Computed values

YBe$_4$Al$_8$ (space group I4/mmm, No. 139) by r²SCAN => volume 14.5 Å³/atom
monoclinic WGaCs$_3$O$_6$ (space group P2/m) by r²SCAN => volume 22.1 Å³/atom